Computed values

When AgMo(SO4)2 in C2/m is calculated with r²SCAN+U, the second-order elastic constant C44 is 24.6 GPa, the second-order elastic constant C55 is 17.3 GPa, the second-order elastic constant C66 is 23.8 GPa, the second-order elastic constant C15 is -13.8 GPa, the second-order elastic constant C25 is -21.2 GPa and the second-order elastic constant C35 is -17.8 GPa. We ran r²SCAN+U on SrMg2VF8 in Cmmm and found that its Mg NQCC (absolute value) is 7.10 MHz, its highest Mg NQR frequency is 1.94 MHz, its EFG tensor eigenvalue V_zz for V is -1.39 ×10²¹ V/m², its V-site field-gradient asymmetry parameter is 0.66, its V NQCC (absolute value) is 1.74 MHz and its highest V NQR frequency is 0.356 MHz. We ran r2SCAN on monoclinic thallium copper plutonium sulfide Tl₂Cu₂PuS₄ in C2/m and found that its magnetic moment per atom is 0.00 μB/atom. When hexagonal palladium tantalum sulfide PdTa₃S₆ in P6₃/mcm is calculated with r2SCAN, the formation energy from the elements is -1.09 eV per atom. When tetragonal yttrium scandium arsenide YScAs₂ in P4/mmm is calculated with r2SCAN, the E_F-referenced center of mass of the occupied As 4p partial DOS is -2.42 eV. When C7H7Cl2N in P21/c is calculated with HSE06, the calculated E_gap is 5.06 eV. We ran r²SCAN+rVV10 shifted to the HSE06 gap on monoclinic GeTeBr in C2/m and found that its calculated absorption onset relative to the band gap is 0.38 eV, its E_onset (direct absorption, α = 10/μm) is 1.76 eV and its limiting efficiency of a 0.5-micrometre-thick solar cell based on the direct absorption spectrum is 21.0 %. We ran HSE06 on PaUO5 in C2/c and found that its calculated E_gap is 3.55 eV.